cubic Y2O3, Cl incorporated on the O sublattice, spin-polarized, total moment 1 μB at charge state 0 and 2 μB at charge state -1 / HISS (remark: such values missed their lab check) / vertical defect-to-conduction-band transition energy, initial charge -1 1.97 eV
wurtzite AlN (P63mc), C on Al's site, net spin 0 μB at charge -1 and 1 μB at charge -2, in a metastable form at charge -1 / HSE (remark: it has rearranged away from the named sites; one charge is never the lowest (negative U); such energies were too low in their lab check) / vertical defect-to-conduction-band transition energy, initial charge -2 2.12 eV / classical (Franck-Condon) emission energy for radiative hole capture at charge -2 3.47 eV
baddeleyite (ZrO2), Ga incorporated on the Zr sublattice, total spin moment of 2 μB in the +1 charge state and 1 μB in the 0 charge state, with a metastable structure in the 0 charge state / DD-r²SCAN (remark: the same atoms are lower as another defect; the host also self-traps holes; such values missed their lab check) / E_opt (vertical), hole photoionization to the valence band from charge +1 2.54 eV
CuAu-type In0.5Ga0.5As, Sb incorporated on the Ga sublattice, spin-polarized, total moment 0 μB at charge state +2 and 1 μB at charge state +1 / HISS (remark: such values missed their lab check) / vertical defect-to-conduction-band transition energy, initial charge +1 0.46 eV / classical (Franck-Condon) emission energy for radiative hole capture at charge +1 0.48 eV / E_opt (vertical), hole photoionization to the valence band from charge +2 0.91 eV
α-quartz SiO2 (P3221), Tc incorporated on the Si sublattice, total spin moment of 3 μB in the -2 charge state and 4 μB in the -3 charge state, with a metastable structure in the -2 charge state / r²SCAN (remark: an unsure charge correction; such energies were too low in their lab check) / vertical defect-to-conduction-band transition energy, initial charge -3 1.45 eV / classical (Franck-Condon) emission energy for radiative hole capture at charge -3 5.16 eV
bixbyite In2O3, vacant In site next to a vacant O site, 6-coordinate In site, mean In–O bond length 2.19 Å, spin-only moments 1 μB (charge 0) and 0 μB (charge -1) / r²SCAN (remark: one charge is never the lowest (negative U); such energies were too low in their lab check) / vertical defect-to-conduction-band transition energy, initial charge -1 1.44 eV
HfZrO4 (Pc), Ag on Hf's site, net spin 2 μB at charge +1 and 1 μB at charge 0, in a metastable form at charge 0 / r²SCAN (remark: the same atoms are lower as another defect; the spin is unsure; one charge would lose its carrier to a band; the host also self-traps holes; such energies were too low in their lab check) / E_opt (vertical), hole photoionization to the valence band from charge +1 0.72 eV
4H-SiC, antisite Si on the C sublattice next to a vacant C site, hk configuration on C sites, total magnetic moment 0 μ_B for q = 0 and 1 μ_B for q = -1 / HISS (remark: such values missed their lab check) / vertical defect-to-conduction-band transition energy, initial charge -1 1.14 eV / classical (Franck-Condon) emission energy for radiative hole capture at charge -1 2.54 eV / E_opt (vertical), hole photoionization to the valence band from charge 0 3.68 eV
monoclinic HfO2 (P21/c), Al on Hf's site next to a vacancy of O, on the O site with 4 Hf neighbours at a mean 2.20 Å, net spin 0 μB at charge -1 and 1 μB at charge -2 / HISS (remark: the pair isn't bound at some charges; such values missed their lab check) / vertical defect-to-conduction-band transition energy, initial charge -2 1.15 eV
C (Fd-3m), Zr on C's site, net spin 0 μB at charge 0 and 1 μB at charge -1 / DD-r²SCAN (remark: such values missed their lab check) / vertical defect-to-conduction-band transition energy, initial charge -1 0.73 eV / classical (Franck-Condon) emission energy for radiative hole capture at charge -1 4.86 eV
GaAs, As self-interstitial, total spin moment of 1 μB in the 0 charge state and 0 μB in the -1 charge state, with a metastable structure in the 0 charge state / r²SCAN (remark: such energies were too low in their lab check) / vertical defect-to-conduction-band transition energy, initial charge -1 0.51 eV / classical (Franck-Condon) emission energy for radiative hole capture at charge -1 0.45 eV
hexagonal La2O3 (P-3m1), Bi incorporated on the La sublattice, total spin moment of 0 μB in the 0 charge state and 1 μB in the -1 charge state, with a metastable structure in the 0 charge state / HISS (remark: one charge is never the lowest (negative U); such values missed their lab check) / vertical defect-to-conduction-band transition energy, initial charge -1 2.85 eV
corundum (Al2O3), F incorporated on the O sublattice, spin-polarized, total moment 0 μB at charge state +1 and 1 μB at charge state 0 / HSE (remark: one charge is never the lowest (negative U); such energies were too low in their lab check) / vertical defect-to-conduction-band transition energy, initial charge 0 2.60 eV / classical (Franck-Condon) emission energy for radiative hole capture at charge 0 5.51 eV
tetragonal SrTiO3, vanadium incorporated on the Ti sublattice, spin-polarized, total moment 1 μB at charge state 0 and 2 μB at charge state -1 / HSE (remark: depends on the cell's size; may include a distortion of the host itself; such energies were too low in their lab check) / vertical defect-to-conduction-band transition energy, initial charge -1 1.88 eV / classical (Franck-Condon) emission energy for radiative hole capture at charge -1 1.47 eV
rutile SnO2 (P42/mnm), vanadium (V, which isn't a vacancy) on Sn's site, net spin 1 μB at charge 0 and 2 μB at charge -1 / HSE (remark: such energies were too low in their lab check) / vertical defect-to-conduction-band transition energy, initial charge -1 0.98 eV / classical (Franck-Condon) emission energy for radiative hole capture at charge -1 1.88 eV
molybdenite (MoS2) (P63/mmc), interstitial H, spin-polarized, total moment 1 μB at charge state 0 and 0 μB at charge state -1 / HSE (remark: such energies were too low in their lab check) / vertical defect-to-conduction-band transition energy, initial charge -1 0.28 eV / classical (Franck-Condon) emission energy for radiative hole capture at charge -1 1.05 eV / E_opt (vertical), hole photoionization to the valence band from charge 0 1.29 eV
β-Ga2O3 (C2/m), P on O's site, on the O site with 3 Ga neighbours at a mean 1.91 Å, net spin 0 μB at charge +3 and 1 μB at charge +2, in a metastable form at charge +3 / DD-r²SCAN (remark: it has rearranged away from the named sites; a lower electronic state was found; one charge is never the lowest (negative U); such values missed their lab check) / vertical defect-to-conduction-band transition energy, initial charge +2 4.68 eV
rutile TiO2, Os incorporated on the Ti sublattice, spin-polarized, total moment 0 μB at charge state +4 and 1 μB at charge state +3 / HSE (remark: an unsure charge correction; depends on the cell's size; the host also self-traps holes; such energies were too low in their lab check) / E_opt (vertical), hole photoionization to the valence band from charge +4 1.53 eV